First-principles data

Q: What does r²SCAN on HSE06 geometries give for Si on Hf's site next to Y on Hf's site in monoclinic HfO2 [P21/c] (charge 0, spin 1/2, about C1 symmetry, nucleus: O with 3 Hf at 2.12 to 2.16 Å and 1 O at 2.13 Å, with the most spin) (remark: a lower, rearranged state exists; in a test radical the isotropic part was over 25% off the all-electron value)?
A: The isotropic ¹⁷O hyperfine coupling a is -97.6 MHz and the axial ¹⁷O hyperfine coupling b (A∥ = a + 2b) is -79.3 MHz.

Task: estimate the r²SCAN+rVV10//rev-vdW-DF2 result for the reaction Ru(CH3C(CH2)CC(CH2)CH3)(dmpd)* → Ru(dmpd)* + CH3C(CH2)CC(CH2)CH3* on Ru(10-11) (dmpd: 2,4-dimethylpentadienyl) (remark: this method puts whole depositions too far uphill; close to its periodic image, so may depend on the cell's size).
Answer: reaction energy (each species adsorbed separately) -0.77 eV

Task: estimate the HSE06 on r²SCAN geometries result for an O atom (neighbours Zn at 2.06 Å (which has 4 O), Zn at 2.08 Å (4 O), In at 2.13 Å (4 O), In at 2.17 Å (5 O); 2.64 Å from the defect) at an O vacancy holding one H (charge +1; as H on metal; the missing O was bonded to 1 In and 3 Zn; nearest metals Zn at 1.7 Å, Zn at 2.2 Å, In at 2.2 Å, Zn at 2.5 Å and Zn at 3.2 Å) in amorphous InZnO_x (In/Zn = 1/3) (remark: such values missed their lab check; a learned potential made the glass).
Answer: quadrupole coupling C_Q of ¹⁷O 2.48 MHz and field-gradient asymmetry η 0.46

Task: estimate the r²SCAN result for carbon substituted on an Si site at the coincidence interface of Pnma NiSi(010) with Ta-terminated TaN(0001) in the WC structure (substituting on the most compressed Si site, one solute atom per 1.42 nm², matched at 5:19 surface cells, rotated by 7.4°, TaN strained by 3.5% and -3%) (remark: not checked against measurements; an idealized interface, with no sites tried inside the TaN).
Answer: segregation energy from a substitutional site in bulk NiSi (negative if bound) -1.51 eV

Task: estimate the RPBE//rev-vdW-DF2 result for the reaction Ir(MeCp)(chd)* → Ir(chd)* + (MeCp)* on Ir(111) precovered with 5.6 NH per nm² (1.61 nm² cell, chd: 1,3-cyclohexadiene) (remark: the layer has a lower arrangement that the search missed; the search may have missed a lower arrangement of the layer; DFT didn't follow the whole path).
Answer: energy of the transition state relative to the gas-phase reactant 2.56 eV

Task: estimate the PBEsol on rescaled RPBE geometries result for the S interstitial (S_{i}) in nickel (Ni) [Fm-3m, cubic] (ferromagnetic, most stable site, S next to 6 Ni, S taken from H2S with release of H2) (remark: not checked against measurements).
Answer: solution energy (without zero-point energy) 1.94 eV and solution energy (with zero-point energy from RPBE) 1.88 eV

Task: estimate the r²SCAN+rVV10 result for AbBcA BaCcB-stacked bilayer In2S3 (α-In2Se3 structure) with the tetrahedral sides facing outward (at -4% biaxial strain, sites lettered from the bottom, anions in capitals) (remark: not checked against measurements; a layer's own planes slip at some shifts, so it may keep its form only by symmetry).
Answer: valence band maximum relative to the vacuum above (at Γ) -5.405 eV, share of the valence band maximum on layer 1 from the bottom 51 %, share of the valence band maximum on layer 2 from the bottom 49 %, conduction band minimum relative to the vacuum above (at Γ) -3.924 eV, share of the conduction band minimum on layer 1 from the bottom 50 % and share of the conduction band minimum on layer 2 from the bottom 50 %

Q: What does r²SCAN give for an In atom (neighbours O at 2.09, 2.11, 2.16, 2.16 and 2.44 Å; nearest metal Ga at 3.24 Å; 2.3 Å from the defect) at an O vacancy with one H 3.4 Å away (charge 0; as H on metal; the missing O was bonded to 2 In and 2 Ga; the metals nearest to the vacant site are In at 2.2 Å, In at 2.3 Å, Zn at 2.4 Å, In at 2.7 Å and Ga at 3.2 Å) in amorphous In-Ga-Zn oxide (In:Ga:Zn = 2:3:1) (remark: a learned potential made the glass; this form is never the stable one in HSE06)?
A: The net s spin on the atom (in its PAW sphere) is 0.047 electrons, the net p spin on the atom (in its PAW sphere) is 0.018 electrons and the net d spin on the atom (in its PAW sphere) is 0.005 electrons.

Q: What does HSE06//r²SCAN+rVV10 give for GaAs (110) surface, bare before adsorption, with 4.4 × 10¹⁴ H atoms/cm² adsorbed (1.35 nm² cell) (remark: r2SCAN+rVV10 missed its lab check on level shifts)?
A: The highest occupied level of the slab's upper half (relative to vacuum) is -5.22 eV and the lowest unoccupied level of the slab's upper half (relative to vacuum) is -3.40 eV.

Task: estimate the HSE06-D3(BJ) on r²SCAN+rVV10 geometries result for an AP-stacked heterobilayer of GaSe-structured AlS over HfS2 with the AbC AccA stacking sequence (sites lettered from the bottom, anions in capitals, strained to a common lattice) (remark: not checked against measurements).
Answer: electrostatic potential step (vacuum above minus below) 10.4 mV

Task: estimate the RPBE//rev-vdW-DF2 result for the reaction HCOOH* → HCO* + OH* on Mo(110) precovered with 1.8 CH2CHCHCH2 per nm² (1.12 nm² cell) (remark: not checked against measurements; the layer has a lower arrangement that the search missed).
Answer: reaction energy (each species adsorbed separately) -1.36 eV

Q: What does RPBE + defect scattering theory give for the rearranged defect that began as C on Pt's site in Pt2Si [I4/mmm] (remark: not checked against measurements; a host atom left its site as it relaxed)?
A: The residual resistivity in the dilute limit (averaged over directions) is 21.0 μΩ cm per at.%.

Q: What does r²SCAN with a full core hole give for an O atom (neighbours Ga at 1.91 Å (which has 5 O), In at 2.07 Å (5 O), In at 2.12 Å (5 O); 2.42 Å from the defect) at an O vacancy (charge +2; the missing O was bonded to 3 In and 1 Zn; nearest metals In at 2.2 Å, In at 2.3 Å, In at 2.6 Å, Zn at 2.7 Å and Ga at 3.1 Å) in amorphous phase of InGaZnO4 (3 K/ps quench) (remark: such values missed their lab check; a learned potential made the glass)?
A: The shift of the onset of the O K-edge absorption (relative to the same atom without the defect) is -0.21 eV and the shift of the centroid of the O K-edge absorption (relative to the same atom without the defect) is -0.22 eV.

Task: estimate the LAK on r²SCAN geometries result for an O atom (bonded to 4 In at 2.09 to 2.29 Å) in amorphous InZnO_x (In/Zn = 1/1) (defect-free, quenched sample 5) (remark: such values missed their lab check; a learned potential made the glass; the sign means little, as η is near 1).
Answer: quadrupole coupling C_Q of ¹⁷O -2.55 MHz

Q: What does HSE06 on r²SCAN geometries give for Te-doped BP (F-43m, 6.7×10²⁰ cm⁻³, 1.56% of P sites substituted) (periodic array of neutral dopants, at the undoped r2SCAN lattice, no spin-orbit coupling) (remark: not checked against measurements)?
A: The band velocity relative to the undoped band's (corrected for the array's band folding, at the Fermi surface) is 1, the spectral weight kept by the unfolded band (at the Fermi surface) is 98 %, the share of the band on Te (at the Fermi surface) is 3.5 % and the share of the band on the replaced atom before doping (at the Fermi surface) is 1.0 %.

Task: estimate the PBEsol on rescaled r²SCAN geometries result for carbon trapped by the nitrogen vacancy in Ti2AlN [P6_3/mmc, hexagonal] (remark: not checked against measurements; the lowest interstitial has a host atom off its site, which may take a high barrier to reach; in the undisturbed crystal it would dissolve less, bind to vacancies more strongly and perhaps move faster).
Answer: log10 of the vacancies per host atom needed to trap half of the C (100 °C) -50.3, log10 of the vacancies per host atom needed to trap half of the C (400 °C) -27.8 and log10 of the vacancies per host atom needed to trap half of the C (800 °C) -17.4

Q: What does HSE06 give for a Ge atom (bonded to 1 N at 1.92 Å and 3 Ge at 2.44 to 2.54 Å; bonded to the added N; 1.9 Å into the Ge from the interface) at a Ge dangling bond (backed by three Ge) with N in place of the Ge (charge -1; spin moment 1 μB; 1.1 Å into the Ge from the interface) in a stack of Al2O3 on Ge(001) (remark: one small model of the interface)?
A: The intrinsic-atomic-orbital (IAO) charge of Ge (ground state) is 0.32 e.

Q: What does LDA give for the polar Pca2₁ phase of ZrO2 with 12.5 cat.% Y and compensating vacancies on 3.12% of O sites (clamped to the polar phase's (111) plane at 0% biaxial strain, in its own lowest orientation, one quasi-random Zr28Y4O62 cell) (remark: not checked against measurements; a more distorted form of the stress-free polar phase is lower)?
A: The energy relative to the polar Pca21 film is 0.0 meV per formula unit.

Task: estimate the LDA on r²SCAN+rVV10 geometries result for a short-circuited Pt(111)/Hf0.5Zr0.5O2(111)/Pt(111) capacitor with the film in the ferroelectric Pca2_1 phase (6 cation planes thick, ordered alloy, fcc Pt strained to fit the film, abrupt single-domain model, polarization counted from cubic fluorite, with Nb in place of all the outermost cations and 1/2 O added for each outermost cation at its top interface, polarized toward the top interface) (remark: not checked against measurements; an electrode reconstructed; rough, as the potential in the film isn't linear; the film became distorted at an interface; an electrode reconstructed in the reference capacitor).
Answer: shift of the top interface's electron barrier from the stoichiometric interface's -0.40 eV

Q: What does DD-PBE0 on HSE06 geometries give for the Hf–vacancy complex (Hf_{Al}–V_{Al}) in corundum (aluminum(III) oxide) (charge -1, spin 1/2, about C1 symmetry, nucleus: Hf with 6 O at 1.89 to 2.23 Å, part of the defect, 7.06 Å from the atom with the most spin) (remark: the isotropic part lacks core polarization)?
A: The isotropic ¹⁷⁷Hf hyperfine coupling a is -0.04 MHz and the axial ¹⁷⁷Hf hyperfine coupling b (A∥ = a + 2b) is 0.02 MHz.

Q: What does r²SCAN give for La on Ti's site in amorphous Ti47N33O20 (mean over sites) (remark: not checked against measurements; a learned potential made the glass; only 1 site gave a value; sites were chosen for an easy hop of the host's atom)?
A: The binding energy to a neighbouring Ti vacancy (positive if they attract) is 0.84 eV, the barrier to hop into a neighbouring Ti vacancy is 0.71 eV and the activation energy of the vacancy hop relative to Ti's own (barrier difference less binding) is -1.28 eV.

Task: estimate the r²SCAN+rVV10 result for Ba-doped Sr3Ti2O7 (Ruddlesden-Popper phase, 2 Sr replaced per 2 formula units) (lowest arrangement found, stress-free, space group I4/mmm, the ideal Ruddlesden-Popper cell's axes a ≤ b) (remark: this method missed its lab check).
Answer: soft-mode share of the ionic permittivity along a 0.98 and soft-mode share of the ionic permittivity along b 0.98

Task: estimate the optB86b-vdW result for a bilayer of H-MoSeTe (Se-Mo-Te from the bottom) in AbA BaB stacking (sites lettered from the bottom, anions in capitals) (remark: not checked against measurements).
Answer: valence band maximum relative to the vacuum above -4.388 eV and conduction band minimum relative to the vacuum above -3.612 eV

Task: estimate the r²SCAN+rVV10 result for a neutral Se atom on As's site in clean InAs(110) surface (1.57 nm² cell) (remark: this method missed its lab check; may include the trapping of the dopant's carrier).
Answer: segregation energy from the sixth atomic layer to the top atomic layer (negative if favourable) -0.66 eV, segregation energy from the sixth atomic layer to the second atomic layer (negative if favourable) -0.22 eV, segregation energy from the sixth atomic layer to the third atomic layer (negative if favourable) -0.06 eV and segregation energy from the sixth atomic layer to the fourth atomic layer (negative if favourable) -0.02 eV